The reaction O-H* + MoO2Cl2 → O-MoO2Cl* + HCl at a full inhibitor layer of butanethiol (bound by BuSH + OH* → C4H9S* + H2O; 3.0 per nm²) on hydroxylated ZrO$_{2}$(-111) in the monoclinic phase, with 4.5 bridging OH/nm² (1.33 nm² slab cell, gas phase at 10 Pa) was studied in transition-state theory on optB88-vdW//r2SCAN+rVV10 (remark: not checked against measurements; from a constrained structure, not a true saddle; the products lie above the transition state; the separated products may be too high; with estimated vibrations), where its log10 of net reaction events per site per second at 250 °C, disregarding competing reactions equals 1.7, its log10 of net reaction events per site per second at 400 °C, disregarding competing reactions equals 3.8 and its log10 of net reaction events per site per second at 550 °C, disregarding competing reactions equals 3.3.
Within transition-state theory on r2SCAN+rVV10, the reaction InCp → In* + C5H5* (InCp = (cyclopentadienyl)indium) at a full inhibitor layer of butanethiol (bound by BuSH → C4H9S* + ½ H2; 5.9 per nm²) on bare Mo(110) (1.54 nm² cell, gas at 10 Pa) (remark: not checked against measurements; a higher saddle may lie on the way; from a constrained structure, not a true saddle; other bonds change too; the inhibitors move aside, over an unknown barrier; the product can fall back, so it assumes a further step that takes 1 s; the top may be a constrained point on the way into the layer; with estimated vibrations) is found to have a log10 of net reaction events per site per second at 150 °C, disregarding competing reactions of -28.6, a log10 of net reaction events per site per second at 250 °C, disregarding competing reactions of -25.8 and a log10 of net reaction events per site per second at 350 °C, disregarding competing reactions of -23.8.
The reaction Ru(EtCp)2 → C14H17Ru* + H* (by C-H scission; Ru(EtCp)2 = bis(ethylcyclopentadienyl)ruthenium) on Ru(10-10) (clean surface) (0.92 nm² slab cell, gas phase at 10 Pa) was studied in transition-state theory on rev-vdW-DF2//r2SCAN+rVV10 (remark: this method missed its lab check on sticking probabilities; assumes that the H is carried off; crowded by its periodic images; its electronic state is in doubt; r2SCAN+rVV10's magnetism here may be an artefact; the adsorbed molecule has a nearly broken bond), where its log10 of net reaction events per site per second at 150 °C, disregarding competing reactions equals 4.2, its log10 of net reaction events per site per second at 250 °C, disregarding competing reactions equals 4.1, its log10 of net reaction events per site per second at 350 °C, disregarding competing reactions equals 4.1 and its log10 of net reaction events per site per second at 450 °C, disregarding competing reactions equals 4.1.
Within transition-state theory on rev-vdW-DF2//r2SCAN+rVV10, the reaction O-H* + GaCl3 → O-GaCl2* + HCl at a full inhibitor layer of aniline (bound by aniline + OH* → C6H6N* + H2O; 4.5 per nm²), less one molecule per cell, on amorphous Al2O3 with 7.2 OH per nm² (1.11 nm² cell, gas at 10 Pa) (remark: not checked against measurements; one patch of a glass that a learned potential made; the slab has a lower form; with estimated vibrations) is found to have a log10 of net reaction events per site per second at 150 °C, disregarding competing reactions of 0.7, a log10 of net reaction events per site per second at 250 °C, disregarding competing reactions of 0.3 and a log10 of net reaction events per site per second at 350 °C, disregarding competing reactions of 0.0.
Within transition-state theory on optB88-vdW//r2SCAN+rVV10, the reaction Hf(NMe2)4 → C8H23HfN4* + H* (by C-H scission; Hf(NMe2)4 = tetrakis(dimethylamido)hafnium) at a full inhibitor layer of butanethiol (bound by BuSH + OH* → C4H9S* + H2O; 3.8 per nm²), less one molecule per cell, on native-oxide model for ruthenium consisting of a disordered RuO$_{2}$ layer on Ru(0001) with 3.8 OH per square nanometre (1.57 nm² slab cell, gas phase at 10 Pa) (remark: not checked against measurements; an unconfirmed saddle; its electronic state is in doubt; one patch of a glass that a learned potential made; the product can fall back, so it assumes a further step that takes 1 s; the reference layer relaxed to a lower form; with estimated vibrations) is found to have a log10 of net reaction events per site per second at 150 °C, disregarding competing reactions of -13.7, a log10 of net reaction events per site per second at 250 °C, disregarding competing reactions of -13.9 and a log10 of net reaction events per site per second at 350 °C, disregarding competing reactions of -14.6.
Within transition-state theory on r2SCAN+rVV10, the reaction HfCl4 → HfCl3* + Cl* at a full inhibitor layer of CF3C2H4SH (bound by CF3C2H4SH → C3H4SF3* + ½ H2; 6.1 per nm²) on W(110) (clean surface) (1.48 nm² slab cell, gas phase at 10 Pa) (remark: not checked against measurements; a higher saddle may lie on the way; a product has no bond to the surface, and might desorb; an inhibitor lifts off the surface, over an unknown barrier; from a constrained structure, not a true saddle; includes a rearrangement of the surface; the inhibitors move aside, over an unknown barrier; the top may be a constrained point on the way into the layer; with estimated vibrations) is found to have a log10 of net reaction events per site per second at 150 °C, disregarding competing reactions of -31.6, a log10 of net reaction events per site per second at 250 °C, disregarding competing reactions of -25.8 and a log10 of net reaction events per site per second at 350 °C, disregarding competing reactions of -21.9.
The reaction O-H* + Ru(EtCp)2 → O-Ru(EtCp)* + EtCpH (Ru(EtCp)2 = bis(ethylcyclopentadienyl)ruthenium) at a full inhibitor layer of butanethiol (bound by BuSH + OH* → C4H9S* + H2O; 5.8 per nm²), less one molecule per cell, on hydroxylated (0001) face of hexagonal La$_{2}$O$_{3}$ at an areal OH density of 10.0 nm⁻² (1.20 nm² slab cell, gas phase at 10 Pa) was studied in transition-state theory on r2SCAN+rVV10 (remark: not checked against measurements; from a constrained structure, not a true saddle; the final products' energy is unknown; the slab has a lower form; the surface has many forms, and lower ones may exist; with estimated vibrations), where its log10 of net reaction events per site per second at 150 °C, disregarding competing reactions equals -76.6, its log10 of net reaction events per site per second at 250 °C, disregarding competing reactions equals -62.3 and its log10 of net reaction events per site per second at 350 °C, disregarding competing reactions equals -52.5.
Within transition-state theory on optB88-vdW//r2SCAN+rVV10, the reaction Si-H* + RuO4 → Si-(RuO4·H)* on 4H-SiC(0001), with one H on each top Si atom (0.98 nm² cell, gas at 10 Pa) (remark: r2SCAN+rVV10 missed its lab check on sticking probabilities; on the hexagonally stacked one of this polytype's two terraces; with estimated vibrations) is found to have a log10 of net reaction events per site per second at 150 °C, disregarding competing reactions of -1.0, a log10 of net reaction events per site per second at 250 °C, disregarding competing reactions of -0.6, a log10 of net reaction events per site per second at 350 °C, disregarding competing reactions of -0.3 and a log10 of net reaction events per site per second at 450 °C, disregarding competing reactions of 0.0.
The reaction [C4H10N]* + HfCl4 → Cl* + [C4H10N]HfCl3 at a full inhibitor layer of butylamine (bound by BuNH2 + OH* → C4H10N* + H2O; 4.2 per nm²) on amorphous HfO2 with 6.7 OH per nm² (1.19 nm² cell, gas at 10 Pa) was studied in transition-state theory on rev-vdW-DF2//r2SCAN+rVV10 (remark: not checked against measurements; one patch of a glass that a learned potential made; with estimated vibrations), where its log10 of net reaction events per site per second at 150 °C, disregarding competing reactions equals -4.2, its log10 of net reaction events per site per second at 250 °C, disregarding competing reactions equals -3.6 and its log10 of net reaction events per site per second at 350 °C, disregarding competing reactions equals -3.2.
Within transition-state theory on rev-vdW-DF2//r2SCAN+rVV10, the reaction [C4H9S]* + HfCp(OMe)3 → OMe* + [C4H9S]Hf(C5H5)(OMe)2 (HfCp(OMe)3 = (cyclopentadienyl)trimethoxohafnium) at a full inhibitor layer of butanethiol (bound by BuSH → C4H9S* + ½ H2; 6.1 per nm²), less one molecule per cell, on Cu(111) (clean surface) (1.48 nm² slab cell, gas phase at 10 Pa) (remark: not checked against measurements; from a constrained structure, not a true saddle; with estimated vibrations) is found to have a log10 of net reaction events per site per second at 150 °C, disregarding competing reactions of -38.2, a log10 of net reaction events per site per second at 250 °C, disregarding competing reactions of -31.7 and a log10 of net reaction events per site per second at 350 °C, disregarding competing reactions of -27.2.
Within transition-state theory on rev-vdW-DF2//r2SCAN+rVV10, the reaction Hf(NMe2)4 → Hf(NMe2)3* + NMe2* (Hf(NMe2)4 = tetrakis(dimethylamido)hafnium) at a full inhibitor layer of butanethiol (bound by BuSH → C4H9S* + H*; 4.4 per nm²) on bare NiSi(010) surface, indexed in Pnma with b as the shortest axis (1.13 nm² slab cell, gas phase at 10 Pa) (remark: not checked against measurements; crowded by its periodic images; from a constrained structure, not a true saddle; the final products' energy is unknown; the slab has a lower form; with estimated vibrations) is found to have a log10 of net reaction events per site per second at 150 °C, disregarding competing reactions of -56.4, a log10 of net reaction events per site per second at 250 °C, disregarding competing reactions of -47.0 and a log10 of net reaction events per site per second at 350 °C, disregarding competing reactions of -40.5.
Within transition-state theory on r2SCAN+rVV10, the reaction MoO2Cl2 → MoO2Cl* + Cl* at a full inhibitor layer of aniline (bound by aniline → C6H6N* + H*; 3.6 per nm²) on clean CoSi$_{2}$(111) terminated by a Si-Co-Si trilayer (1.10 nm² slab cell, gas phase at 10 Pa) (remark: not checked against measurements; from a constrained structure, not a true saddle; the inhibitors move aside, over an unknown barrier; the top may be a constrained point on the way into the layer; with estimated vibrations) is found to have a log10 of net reaction events per site per second at 250 °C, disregarding competing reactions of -4.2, a log10 of net reaction events per site per second at 400 °C, disregarding competing reactions of -3.3 and a log10 of net reaction events per site per second at 550 °C, disregarding competing reactions of -2.9.
Within transition-state theory on optB88-vdW//r2SCAN+rVV10, the reaction MoH(C5H5)2* + H2 → MoH2(C5H5)2* + H* (with that H on an atom that held the fragment) on TiN(111), with a full layer of O in the places of the next N, and H on one O in three, carrying the product of O-H* + MoCp2H2 → O-MoH(C5H5)2* + H2 (0.93 nm² slab cell, gas phase at 10 Pa) (remark: not checked against measurements; a by-product's leaving isn't counted; a product has no bond to the surface, and might desorb; a structure isn't fully relaxed; other bonds change too; the precursor's own reaction is doubtful; the reference surface relaxed to a lower form) is found to have a log10 of net reaction events per site per second at 150 °C, disregarding competing reactions of -8.4, a log10 of net reaction events per site per second at 250 °C, disregarding competing reactions of -6.3, a log10 of net reaction events per site per second at 350 °C, disregarding competing reactions of -4.8 and a log10 of net reaction events per site per second at 450 °C, disregarding competing reactions of -3.7.
Within transition-state theory on optB88-vdW//r2SCAN+rVV10, the reaction Si-H* + Hf(NEtMe)4 → Si-Hf(NEtMe)3* + HNEtMe (Hf(NEtMe)4 = tetrakis(ethylmethylamido)hafnium) on 2×1 reconstruction of Si(100) with one NH$_{2}$ and one H coadsorbed on each dimer and NH$_{2}$ at the same end of every dimer in a row (1.18 nm² slab cell, gas phase at 10 Pa) (remark: r2SCAN+rVV10 missed its lab check on sticking probabilities; a lower path may exist; crowded by its periodic images; with estimated vibrations) is found to have a log10 of net reaction events per site per second at 150 °C, disregarding competing reactions of -3.5, a log10 of net reaction events per site per second at 250 °C, disregarding competing reactions of -3.8, a log10 of net reaction events per site per second at 350 °C, disregarding competing reactions of -4.0 and a log10 of net reaction events per site per second at 450 °C, disregarding competing reactions of -4.1.
The reaction C3H9OSi* + H2 → C3H10OSi + H* at a full inhibitor layer of (dimethylamino)trimethylsilane (bound by SiMe3(NMe2) + H* → SiC3H9* + C2H7N; 2.8 per nm²) on w-CoO(0001) with a bridging OH density of 5.7 × 10¹⁴ cm⁻² (Co native oxide model) (1.40 nm² slab cell, gas phase at 10 Pa) was studied in transition-state theory on HSE06-D3(BJ)//r2SCAN+rVV10 (remark: r2SCAN+rVV10 missed its lab check on layers' densities and losses), where its log10 of net reaction events per site per second at 150 °C, disregarding competing reactions equals -12.1, its log10 of net reaction events per site per second at 250 °C, disregarding competing reactions equals -8.1, its log10 of net reaction events per site per second at 350 °C, disregarding competing reactions equals -5.4 and its log10 of net reaction events per site per second at 450 °C, disregarding competing reactions equals -3.6.
The reaction [C4H9S]* + Ru(EtCp)2 → EtCp* + [C4H9S]Ru(EtCp) (Ru(EtCp)2 = bis(ethylcyclopentadienyl)ruthenium) at a full inhibitor layer of butanethiol (bound by BuSH + OH* → C4H9S* + H2O; 5.5 per nm²) on hydroxylated w-ZnO(0001) with 5.6 bridging OH nm⁻² (1.44 nm² slab cell, gas phase at 10 Pa) was studied in transition-state theory on HSE06-D3(BJ)//r2SCAN+rVV10 (remark: not checked against measurements; from a constrained structure, not a true saddle; the final products' energy is unknown; the polar slab has an unscreened field; with estimated vibrations), where its log10 of net reaction events per site per second at 150 °C, disregarding competing reactions equals -99.9, its log10 of net reaction events per site per second at 250 °C, disregarding competing reactions equals -81.0 and its log10 of net reaction events per site per second at 350 °C, disregarding competing reactions equals -68.1.
The reaction O-H* + Ru(EtCp)2 → O-Ru(EtCp)* + EtCpH (Ru(EtCp)2 = bis(ethylcyclopentadienyl)ruthenium) at a full inhibitor layer of (3-aminopropyl)triethoxysilane (bound by APTES + H* → SiC7H18NO2* + C2H6O; 0.7 per nm²) on methylated amorphous SiO2 (a model of SiOCH), with 2.8 Si-CH3 and 1.4 OH per nm² (1.45 nm² cell, gas at 10 Pa) was studied in transition-state theory on optB88-vdW//r2SCAN+rVV10 (remark: not checked against measurements; one patch of a glass that a learned potential made; the slab may have a lower form; with estimated vibrations), where its log10 of net reaction events per site per second at 150 °C, disregarding competing reactions equals -22.1, its log10 of net reaction events per site per second at 250 °C, disregarding competing reactions equals -17.0 and its log10 of net reaction events per site per second at 350 °C, disregarding competing reactions equals -13.7.
The reaction Si-H* + RuCp2 → Si-Ru(C5H5)* + CpH (RuCp2 = bis(cyclopentadienyl)ruthenium) on β-Si$_{3}$N$_{4}$(0001) surface terminated with 6.0 Si-H and 6.0 NH groups per nm² (1.50 nm² slab cell, gas phase at 10 Pa) was studied in transition-state theory on HSE06-D3(BJ)//r2SCAN+rVV10 (remark: r2SCAN+rVV10 missed its lab check on sticking probabilities; a lower path may exist), where its log10 of net reaction events per site per second at 150 °C, disregarding competing reactions equals -24.2, its log10 of net reaction events per site per second at 250 °C, disregarding competing reactions equals -19.6, its log10 of net reaction events per site per second at 350 °C, disregarding competing reactions equals -16.5 and its log10 of net reaction events per site per second at 450 °C, disregarding competing reactions equals -14.2.
The reaction C4H12NOSi* + H2 → C4H13NOSi + H* at a full inhibitor layer of bis(dimethylamino)dimethylsilane (bound by SiMe2(NMe2)2 + H* → SiC4H12N* + C2H7N; 2.0 per nm²) on amorphous MoO$_{3}$ with 4.1 OH/nm² (model of the native oxide on Mo) (1.46 nm² slab cell, gas phase at 10 Pa) was studied in transition-state theory on HSE06-D3(BJ)//r2SCAN+rVV10 (remark: r2SCAN+rVV10 missed its lab check on layers' densities and losses; one patch of a glass that a learned potential made; with estimated vibrations), where its log10 of net reaction events per site per second at 150 °C, disregarding competing reactions equals -19.1, its log10 of net reaction events per site per second at 250 °C, disregarding competing reactions equals -14.7, its log10 of net reaction events per site per second at 350 °C, disregarding competing reactions equals -11.7 and its log10 of net reaction events per site per second at 450 °C, disregarding competing reactions equals -9.5.
Within transition-state theory on optB88-vdW//r2SCAN+rVV10, the reaction Si-H* + Hf(NEtMe)4 → Si-NEtMe* + HfH(NEtMe)3 (Hf(NEtMe)4 = tetrakis(ethylmethylamido)hafnium) on H-terminated Si$_{0.5}$Ge$_{0.5}$(100)-(2×1) (one H per dimer atom) (1.22 nm² slab cell, gas phase at 10 Pa) (remark: r2SCAN+rVV10 missed its lab check on sticking probabilities; a lower path may exist; crowded by its periodic images; one random arrangement of the alloy; with estimated vibrations) is found to have a log10 of net reaction events per site per second at 150 °C, disregarding competing reactions of -1.7, a log10 of net reaction events per site per second at 250 °C, disregarding competing reactions of -1.6, a log10 of net reaction events per site per second at 350 °C, disregarding competing reactions of -1.7 and a log10 of net reaction events per site per second at 450 °C, disregarding competing reactions of -1.8.
The reaction HfCp(NMe2)3 → C11H22HfN3* + H* (by C-H scission; HfCp(NMe2)3 = (cyclopentadienyl)tris(dimethylamido)hafnium) on bare W-terminated (0001) WC (0.88 nm² slab cell, gas phase at 10 Pa) was studied in transition-state theory on r2SCAN+rVV10 (remark: this method missed its lab check on sticking probabilities; crowded by its periodic images), where its log10 of net reaction events per site per second at 150 °C, disregarding competing reactions equals 4.1, its log10 of net reaction events per site per second at 250 °C, disregarding competing reactions equals 4.1, its log10 of net reaction events per site per second at 350 °C, disregarding competing reactions equals 4.0 and its log10 of net reaction events per site per second at 450 °C, disregarding competing reactions equals 4.0.
Within transition-state theory on optB88-vdW//r2SCAN+rVV10, the reaction O-[C6H11]* + HfCl4 → O-HfCl3* + [C6H11]Cl at a full inhibitor layer of 3-hexyne (bound by hexyne + H* → C6H11*; 2.7 per nm²), less one molecule per cell, on amorphous WO$_{3}$, OH coverage 4.1 nm⁻² (native WOx model) (1.46 nm² slab cell, gas phase at 10 Pa) (remark: not checked against measurements; from a constrained structure, not a true saddle; its electronic state is in doubt; one patch of a glass that a learned potential made; other bonds change too; with estimated vibrations) is found to have a log10 of net reaction events per site per second at 150 °C, disregarding competing reactions of -20.3, a log10 of net reaction events per site per second at 250 °C, disregarding competing reactions of -16.2 and a log10 of net reaction events per site per second at 350 °C, disregarding competing reactions of -13.5.